[a dielectric-dependent hybrid + spin-orbit coupling] interface of β-(InxGa1−x)2O3 (x = 0.125) with β-Ga2O3 (substrate: β-AlIn0.25Ga0.75O3(−201)) (remark: this method failed a lab check: barrier for holes): valence band offset (first layer relative to the second layer) = 0.156 eV
[r2SCAN+rVV10 with HSE06 band edges] NiPS3 (001) on K3As (0001): valence band offset (film relative to the substrate) = -1.69 eV, conduction band offset (film relative to the substrate) = 0.572 eV
[r2SCAN+rVV10 with HSE06 band edges] CaHI (001) on WSe2 (0001): valence band offset (film relative to the substrate) = -1.51 eV, conduction band offset (film relative to the substrate) = 0.990 eV
[r2SCAN+rVV10 with HSE06 band edges] Fm-3m Al(100) on Pc Ag2ZnSiO4(010) (remark: this method failed a lab check: a barrier's change between two metals on one substrate): n-type Schottky barrier height = 0.0544 eV, p-type Schottky barrier height = 2.12 eV